Simulation summary

Task: estimate the r2SCAN on HSE06 geometries result for Cu substituting for Hf in m-HfO2 (charge 0, spin 1/2, about C1 symmetry, nucleus: Hf with 7 O at 2.04 to 2.24 Å, 2.09 Å from the atom with the most spin) (remark: hardly checked against measurements for such a metal; a lower, rearranged state exists; the isotropic part lacks core polarization).
Answer: A_iso(¹⁷⁷Hf) -20.4 MHz and dipolar ¹⁷⁷Hf hyperfine coupling constant T (A∥ = a_iso + 2T) -0.69 MHz